Computed values

ordered CaS0.8Se0.2 (C2/m, no. 12)
functional: PBEsol+D3
remark: doubtful: it includes the strain energy of another functional's geometry
E_f: -2.37 eV atom⁻¹

Ni5Pt3Sn8 (C2/m, no. 12)
functional: AM05
remark: doubtful: it includes the strain energy of another functional's geometry
E_f: -0.41 eV atom⁻¹

SrPdP (P-6m2, no. 187)
functional: PBEsol
remark: doubtful
density of states within about 0.4 eV of the Fermi energy: 0.456 states/eV per atom

Pd6Sn2P (P31m, no. 157), aluminum substitutional on tin, 1 in every 12 substituted
functional: optPBE-vdW
density of states within about 0.4 eV of the Fermi energy: 0.256 states/eV per atom

Hf3Zr4N7 (C2/m, no. 12), neutral vacant hafnium site (site 1 of 2), 42-atom simulation cell
functional: r2SCAN+SOC
density of states within about 0.4 eV of the Fermi energy: 0.282 states/eV per atom

Ag3Cu3Al (R3m, no. 160)
functional: AM05
density of states within about 0.4 eV of the Fermi energy: 0.285 states/eV per atom

Sn2Ag3AuIn2Bi2 (P3m1)
functional: PET-MAD-S 1.6 (machine-learned potential)
volume per atom: 28.4 Å³/atom

LaSe2 (lanthanum diselenide) (C2/m, no. 12), antimony substitutional on selenium (next to 4 La and 1 Se), 1 in every 16 substituted
functional: r²SCAN
atomic volume change ΔΩ/Ω0: 1.867 %